Simulation summary

trigonal MgCl2(0001) on a hexagonal InN(0001)A substrate was studied in r2SCAN+rVV10 with HSE06 band edges, where its VBO (MgCl2 − InN) equals -1.43 eV and its CBO (MgCl2 − InN) equals 4.89 eV.

tetragonal NdOCl(001) on a cubic ZnTe(100) substrate was studied in r2SCAN+rVV10 with HSE06 band edges (remark: 4f levels left out), where its VBO (NdOCl − ZnTe) equals -3.11 eV and its CBO (NdOCl − ZnTe) equals 0.79 eV.

Within HSE06+SOC, the In0.75Al0.25As0.5P0.5/InxGa1−xAs (x = 0.5) interface, (001) orientation, at the in-plane lattice constant of InP is found to have a CBO (In0.5Ga0.5As − In0.75Al0.25As0.5P0.5) of -0.387 eV, a VBO (In0.75Al0.25As0.5P0.5 − In0.5Ga0.5As) of -0.339 eV, a computed Eg(In0.75Al0.25As0.5P0.5) of 1.378 eV and a computed Eg(In0.5Ga0.5As) of 0.652 eV.

PdCu3 on a SiGe(110) substrate was studied in r2SCAN with HSE06 band edges (remark: this method failed its lab check), where its Schottky barrier Φn equals 0.69 eV and its Schottky barrier Φp equals 0.35 eV.